DFT results

cubic intermetallic AgPdAl2 in Fm-3m, No. 225 by revTPSS (remark: doubtful) => ⟨vF⟩ 12.64 10⁵ m/s
trigonal MoV3S5Se3 in P3m1, No. 156 by r2SCAN+D3(BJ) => formation enthalpy -0.99 eV/atom